Computed values

SrZnSn2 (P21/m), (010) surface, 11.3 Å film by GGA-PBEsol → density of states within about 0.2 eV of the Fermi level 0.418 states/eV per atom
Y2O2BrI (P4mm, tetragonal), Te-for-Br substitution (TeBr), 1/4 substitution by SCAN+rVV10 → net spin moment of the cell 1 μB